Calculated properties

In₂Ga [I4/mmm], (001) slab, t_film = 12.6 Å / PET-OMAD-S (machine-learned potential) / surface energy: 0.45 J/m²
YPtGa₃ [I4̄m2], (100) slab, t_film = 8.1 Å / DFT-PBEsol / surface energy: 1.34 J/m²
fluorite-type titanium dihydride, (111) slab, t_film = 12.8 Å / DFT-PBE / surface energy: 1.29 J/m²
ordered Ge₀.₅Si₀.₅O₂ [Cmmm], (010) slab, t_film = 12.2 Å / DFT-PBEsol / surface energy: 1.10 J/m²
Si2CGe [P3m1], (11-20) surface, 5.2 Å film / PET-OMat-S (machine-learned potential) / surface energy: 0.99 J/m²
ordered Ga₀.₅Al₀.₅As₀.₅Sb₀.₅ [P3m1], (112̄0) slab, t_film = 4.2 Å / DFT (LDA) (remark: doubtful: it includes the strain energy of another functional's geometry) / surface energy: 0.62 J/m²
FePtSi₂ [P2₁], (001) slab, t_film = 14.0 Å / DFT-PBE (remark: doubtful: it includes the strain energy of another functional's geometry) / surface energy: 1.58 J/m²
TiNbO₄ [Cmmm], (100) slab, t_film = 6.6 Å / DFT-PBEsol / surface energy: 0.64 J/m²